DFT results

(001) fcc platinum surface, 4.0 Å film by DFT (PBEsol) => electronic DOS in a window of about ±0.2 eV centered on the Fermi energy 1.945 states/eV per atom
Al<sub>3</sub>CuLa, (100) thin film, about 8 Å thick by r²SCAN+rVV10 => electronic DOS in a window of about ±0.2 eV centered on the Fermi energy 0.563 states/eV per atom
(101) CuAl2-type iron hemiboride surface, 4.8 Å film by r²SCAN+rVV10 => electronic DOS in a window of about ±0.2 eV centered on the Fermi energy 0.443 states/eV per atom, spin polarisation in the vicinity of the Fermi level -5.64 %, maximum local spin moment 2.823 μ_B
gallium(III) antimonide [P4/mmm] by DFT (PBE) => electronic DOS in a window of about ±0.2 eV centered on the Fermi energy 0.414 states/eV per atom
ZrSSe [R3m] by PBE+D2 (remark: doubtful) => electronic DOS in a window of about ±0.2 eV centered on the Fermi energy 0.147 states/eV per atom
(010) SnIn surface [C2/m], 9.9 Å film by optB88-vdW (remark: doubtful: the k-mesh, or the interpolation on it, may be too coarse) => electronic DOS in a window of about ±0.2 eV centered on the Fermi energy 0.452 states/eV per atom
(010) ordered Zr<sub>0.5</sub>Ti<sub>0.5</sub>Si surface [P2<sub>1</sub>/m], 7.4 Å film by DFT (PBEsol) => electronic DOS in a window of about ±0.2 eV centered on the Fermi energy 0.604 states/eV per atom
Ni2Al5 [C2/m], (100) surface, 13.3 Å film by DFT (r2SCAN) => electronic DOS in a window of about ±0.2 eV centered on the Fermi energy 0.369 states/eV per atom
(100) NbTaN surface [P4/nmm], 4.7 Å film by DFT (PBEsol) => electronic DOS in a window of about ±0.2 eV centered on the Fermi energy 0.795 states/eV per atom
(11-20) Si<sub>2</sub>CGe surface [P3m1], 5.1 Å film by DFT (PBE) => electronic DOS in a window of about ±0.2 eV centered on the Fermi energy 0.451 states/eV per atom
(001) Bi<sub>2</sub>Ca surface [Cmcm], 9.1 Å film by PBEsol+D3(BJ) (remark: doubtful) => electronic DOS in a window of about ±0.2 eV centered on the Fermi energy 0.515 states/eV per atom
ZrPt, (001) film, about 8 Å thick by DFT (PBEsol) => electronic DOS in a window of about ±0.2 eV centered on the Fermi energy 0.809 states/eV per atom
(0001) hcp metallic silver surface, 21.1 Å film by DFT (PBE) => electronic DOS in a window of about ±0.2 eV centered on the Fermi energy 0.305 states/eV per atom
AuGa [Pnma] by optB88-vdW => electronic DOS in a window of about ±0.2 eV centered on the Fermi energy 0.273 states/eV per atom
Si<sub>5</sub>C, (11-20) thin film, about 7 Å thick ({110} on the underlying cubic axes), with Sn for the outermost Si by rSCAN => electronic DOS in a window of about ±0.2 eV centered on the Fermi energy 0.184 states/eV per atom
CdMnTe2 [P-3m1], (11-20) surface, 6.2 Å film by revPBE => electronic DOS in a window of about ±0.2 eV centered on the Fermi energy 0.346 states/eV per atom, spin polarisation in the vicinity of the Fermi level 26.09 %, maximum local spin moment 4.535 μ_B
(110) Cu<sub>2</sub>Co surface [I4/mmm], 6.9 Å film by DFT (r2SCAN) => electronic DOS in a window of about ±0.2 eV centered on the Fermi energy 0.551 states/eV per atom, spin polarisation in the vicinity of the Fermi level -58.16 %, maximum local spin moment 1.979 μ_B
Zr2NbCN2 [Imm2], (010) surface, 4.5 Å film by DFT (PBEsol) (remark: doubtful) => electronic DOS in a window of about ±0.2 eV centered on the Fermi energy 0.449 states/eV per atom
CaSn [Cmcm] by DFT (LDA) => electronic DOS in a window of about ±0.2 eV centered on the Fermi energy 0.500 states/eV per atom
(001) fcc palladium surface, 7.8 Å film by DFT (r2SCAN) => electronic DOS in a window of about ±0.2 eV centered on the Fermi energy 1.998 states/eV per atom
Ta<sub>6</sub>C<sub>5</sub>Si, (100) thin film, about 10 Å thick ({110} on the underlying cubic axes), with Nb for the outermost Ta by DFT (PBEsol) => electronic DOS in a window of about ±0.2 eV centered on the Fermi energy 0.411 states/eV per atom
(001) cobalt metal surface [Fd-3m], 6.0 Å film by DFT (PBE) (remark: doubtful) => electronic DOS in a window of about ±0.2 eV centered on the Fermi energy 1.332 states/eV per atom
(001) Zr<sub>2</sub>N surface [P4<sub>2</sub>/mnm], 6.6 Å film by DFT (LDA) => electronic DOS in a window of about ±0.2 eV centered on the Fermi energy 0.892 states/eV per atom
L12 Ni3Fe [Pm-3m], (111) surface, 6.1 Å film by vdW-DF-cx => electronic DOS in a window of about ±0.2 eV centered on the Fermi energy 0.956 states/eV per atom, spin polarisation in the vicinity of the Fermi level -68.08 %, maximum local spin moment 3.041 μ_B
(100) SnNi<sub>2</sub>Sc<sub>2</sub> surface [P4/mbm], 10.5 Å film by DFT (LDA) => electronic DOS in a window of about ±0.2 eV centered on the Fermi energy 0.568 states/eV per atom
D019 InTi<sub>3</sub> by DFT (PBE) (remark: doubtful) => electronic DOS in a window of about ±0.2 eV centered on the Fermi energy 0.853 states/eV per atom
SnVSe<sub>4</sub> [C2/m], two-dimensional crystal, 2 layers by r²SCAN+rVV10 => electronic DOS in a window of about ±0.2 eV centered on the Fermi energy 0.461 states/eV per atom, maximum local spin moment 1.369 μ_B
CdI2-type FeBr2 [P-3m1], sheet, 2 layers by DFT (r2SCAN) => electronic DOS in a window of about ±0.2 eV centered on the Fermi energy 0.817 states/eV per atom, spin polarisation in the vicinity of the Fermi level -100 %, maximum local spin moment 3.577 μ_B
Ta2NbC3 [Immm], (010) surface, 9.0 Å film by MS2 => electronic DOS in a window of about ±0.2 eV centered on the Fermi energy 0.323 states/eV per atom
B33 NiZr by DFT (PBEsol) => electronic DOS in a window of about ±0.2 eV centered on the Fermi energy 0.704 states/eV per atom, average Fermi velocity 3.103 10⁵ m/s
(111) L12 FePt<sub>3</sub> surface [Pm-3m], 4.5 Å film by DFT (r2SCAN) (remark: not the ground state) => electronic DOS in a window of about ±0.2 eV centered on the Fermi energy 0.888 states/eV per atom, spin polarisation in the vicinity of the Fermi level -31.34 %, maximum local spin moment 3.497 μ_B
lithium aluminide, (110) thin film, about 11 Å thick, with Zn for the outermost Li by DFT (PBE) (remark: doubtful) => electronic DOS in a window of about ±0.2 eV centered on the Fermi energy 0.354 states/eV per atom